Computed values

With PBE, we obtain for Eu2CuS3 [Cmcm] a formation energy of -1.6 eV per atom.
Calculations on BeF6Pb [R-3, #148] with PBEsol yield a formation energy of -2.3 eV per atom.
With r²SCAN, we obtain for Al2Sr3Zn2 [Immm, #71] a formation energy of -0.2 eV per atom.
With r2SCAN+rVV10, we obtain for K2Mo3Te6W3 [Pm, #6] a formation energy of -0.5 eV per atom.
With r2SCANh, we obtain for AlGaP2 [I-42d, #122] a formation energy of -0.7 eV per atom.
Calculations on AgAl3As2Te2 [P-4m2, #115] with r²SCAN yield a formation energy of -0.5 eV per atom.
With r2SCAN+U+rVV10, we obtain for Fe3(HPO4)2(OH)5·2H2O [P1, #1] a formation energy of -1.6 eV per atom.
Calculations on FNTi [Pmmn, #59] with r2SCAN+rVV10 yield a formation energy of -2.5 eV per atom.
With HSE06, we obtain for NaI [F-43m] a formation energy of -1.4 eV per atom. In experiments on NaI (Fm-3m), the formation enthalpy is -288 kJ/mol (298 K).
Calculations on CaIn2S4 [P3m1, #156] with r²SCAN yield a formation energy of -1.2 eV per atom.
With HSE06, we obtain for B3NaP [P-3m1, #164] a formation energy of -0.2 eV per atom.
Calculations on BeLiO4P [I2_12_12_1, #24] with r²SCAN yield a formation energy of -2.6 eV per atom.
Calculations on B2F2O3Pb [Iba2, #45] with r2SCAN+rVV10 yield a formation energy of -2.6 eV per atom.
Calculations on NaZnPO4 [C2] with r²SCAN yield a formation energy of -2.2 eV per atom.
Calculations on Hf2PTe2 [R-3m, #166] with HSE06+D3 yield a formation energy of -1.2 eV per atom.
Calculations on Mn2O3 [C2/c, #15] with r²SCAN yield a formation energy of -2.0 eV per atom. When Mn2O3 (phase not stated) is measured, the formation enthalpy is -959.8 kJ/mol (298 K).
Calculations on Ni2Sc3Si2 [C2/m, #12] with PBE yield a formation energy of -0.7 eV per atom.
With r2SCAN+U, we obtain for LiO3W [Cc, #9] a formation energy of -2.2 eV per atom.
With r2SCAN+D4, we obtain for H6O2Si2 [P1, #1] a formation energy of -0.8 eV per atom.
With r²SCAN, we obtain for Bi3Cs7Cu2 [R-3m, #166] a formation energy of -0.4 eV per atom.
Calculations on Cd3AsSe4Br [P63mc] with r2SCAN+D4 yield a formation energy of -0.6 eV per atom.
With r²SCAN, we obtain for AsB [R3m, #160] a formation energy of -0.1 eV per atom.
Calculations on Ba3Cu3LaO8 [I4mm, #107] with r²SCAN yield a formation energy of -2.1 eV per atom.
With r2SCAN+rVV10, we obtain for β-As2Te3 [R-3m] a formation energy of 0.0 eV per atom. Experiment gives As2Te3 (monoclinic, C2/m) a formation enthalpy of -37.7 kJ/mol (298.15 K).
Calculations on Eu2IP [R-3m, #166] with r2SCAN+rVV10 yield a formation energy of -1.7 eV per atom.
Calculations on B4NiNp [I4/mmm, #139] with r²SCAN yield a formation energy of -0.6 eV per atom.
With r²SCAN, we obtain for EuHfO3 [Pnma] a formation energy of -3.6 eV per atom.
With r²SCAN, we obtain for ZrMnPt2 [Fm-3m] a formation energy of -0.9 eV per atom.
Calculations on Cr3KS5 [P2_1/m, #11] with r²SCAN yield a formation energy of -1.2 eV per atom.
With PBE, we obtain for O2Zr [P4/nmm, #129] a formation energy of -3.2 eV per atom. Experiment gives O2Zr (monoclinic, P21/c) a formation enthalpy of -3.78 eV/atom (298 K).
Calculations on Rb3AlSb2 [Ibam] with r2SCAN+rVV10 yield a formation energy of -0.6 eV per atom.
With r²SCAN, we obtain for LiN3Si2 [Cc, #9] a formation energy of -1.2 eV per atom.